First-principles data

SrCu4Al2 (I4/mcm), (100) surface / r²SCAN (remark: on (100), C next to Sr, H to Cu and Sr) / r²SCAN barrier height Eb for dissociative chemisorption of gaseous CH4: 1.363 eV / r²SCAN barrier height ΔE‡ for dissociating adsorbed CH4: 1.54 eV / r²SCAN transition state energy for dissociative chemisorption of CH4: 1.36 eV